Ca$_5$Au$_4$Al (P4/mmm) was studied in PBEsol, where its formation energy per atom equals -0.63 eV/atom.
Within LAK, Ni2CdZn2Se5 (I-4m2) (remark: doubtful: it includes the strain energy of another functional's geometry) is found to have a formation energy per atom of -0.54 eV/atom.